First-principles data

CH3O adsorbed on Rh(211) precovered with 1.7 (Cp) per nm², 1.78 nm² cell by r2SCAN+rVV10//rev-vdW-DF2 (remark: the same calculation in rev-vdW-DF2 missed its lab check on clean surfaces; the search may have missed a lower arrangement of the layer; the slab's lower magnetic state isn't used) => formation energy (against CH4(g), H2O(g) and H2(g)) 0.42 eV
aluminum nitride, vacancy–Hf complex (Vac_N–Hf_Al), lowest formation energy configuration for each q by DFT (r2SCAN) (remark: not checked against measurements) => transition level above valence band (+1/0) 2.76 eV, pressure coefficient of the transition level's height above the valence band (+1/0) 2 meV/GPa, pressure coefficient of the transition level's depth below the conduction band (+1/0) 40 meV/GPa
oxygen vacancy in amorphous indium–zinc oxide (In:Zn atomic ratio 1:3) by DFT (r2SCAN) (remark: a learned potential made the glass; not checked against measurements) => standard deviation over samples of the long-range migration barrier from the deepest site (charge +2) 0.19 eV
WBr5 adsorbed on the H-precovered (7.2 nm⁻²), Si-terminated (112) surface of tetragonal WSi2, simulation cell of 1.24 nm² in the surface plane by RPBE//rev-vdW-DF2 (remark: the same calculation in rev-vdW-DF2 missed its lab check on clean surfaces; the layer rearranges into a higher form than its reference, and a lower one may exist) => adsorption energy (negative if bound) 0.19 eV, change in adsorption energy from the clean surface (positive if weaker) 1.94 eV
amorphous Ga-Zn oxide (Ga:Zn = 1:2), mean spectrum of 8 random O atoms, defect-free, quenched sample 3, 1 eV broadening, energy scale calibrated to ZnO's measured peak by r2SCAN with half a core hole (remark: not checked against measurements; a learned potential made the glass) => peak cross-section of the O K-edge absorption (the only peak) 1.22 Mb
Zr(C2H5)Br3* dissociation to Zr(C2H4)Br3* + H* on the (110) face of Al-terminated D0₂₃ (ZrAl3-type) ZrAl3 by rev-vdW-DF2 (remark: this method missed its lab check; the barrier may be too low, as DFT didn't follow the whole path) => activation barrier from the adsorbed reactant 0.71 eV
single Au adatom at a close-packed step of Nb(110) by DFT (PBEsol) (remark: the same calculation in r2SCAN+rVV10 missed its lab check on metal adatoms) => adsorption energy at the step's foot, from the free atom (negative if bound) -4.788 eV
fluorinated monoclinic ZrO2(-111) surface at a F coverage of 18.0 nm⁻², ligand transfer F* + AlCl(CH3)2 → CH3* + AlFCl(CH3), which hands CH3 to a top Zr atom (originally bonded to 5 F and 3 O; already with 2 CH3 in place of as many F), lateral cell area of 1.33 nm² by r2SCAN+rVV10 (remark: the starting surface has a lower form; the surface is metastable, as it has a lower form) => C-Zr distance at the transition state (a bond that the reaction forms) 2.34 Å, Al-F distance at the transition state (a bond that the reaction forms) 1.75 Å, Al-C distance at the transition state (a bond that the reaction breaks) 2.76 Å, lower bound on the transition state's imaginary frequency 144 cm-1
α-quartz SiO2(10-10) surface with 7.6 vicinal Si-OH groups per nm², etch step (*O)SiF3 + HF(g) + HF(g) → *OH + HF(g) + SiF4(g) (HF breaking the last Si-O back bond, with a second HF as the proton's relay; once the site has reacted with 2 HF), periodic slab with a lateral area of 1.31 nm² by HSE06-D3(BJ)//r2SCAN+rVV10 with a CCSD(T) cluster correction (remark: r2SCAN+rVV10 missed its lab check on barriers; a higher saddle may lie on the way; the saddle covers only a later part of the step) => activation barrier (from the adsorbed state) 1.79 eV, transition-state energy (relative to the separated reactants) 0.74 eV
a-SiO2 with one OH per six Si and one extra Co atom, q = +2, midgap Fermi level, mean over the most stable site in each supercell by r2SCAN+rVV10 on r2SCAN geometries (remark: not checked against measurements; the glass is a bond-switching model) => solution energy (against bulk Co) 2.91 eV, solution energy (against a free Co atom) -1.99 eV
pristine aluminum (111) substrate, Cl atom (bonded to Al of the surface) of the adsorbed product of the step SiCl4 → SiCl3* + Cl*, 0.91 nm⁻² coverage by PBEsol ΔSCF on r2SCAN+rVV10 geometries (remark: its lab check passed, but had no case like this; the product may have lower forms) => core-level Cl 2p3/2 binding energy (from the Fermi level, calibrated to one measured line) 198.11 eV
HfO2 (Pca21), C on O's site next to Si on Hf's site, charge -1, spin 1/2, on the O site with 4 Hf at a mean 2.18 Å, about C1 symmetry, nucleus: Hf with 6 O at 2.05 to 2.29 Å and 1 C at 2.42 Å, 2.42 Å from the atom with the most spin by DD-PBE0 on HSE06 geometries (remark: this charge is never the stable one; the electron may be partly the host's own; the isotropic part lacks core polarization) => isotropic ¹⁷⁷Hf hyperfine coupling a -12.9 MHz, axial ¹⁷⁷Hf hyperfine coupling b (A∥ = a + 2b) 0.94 MHz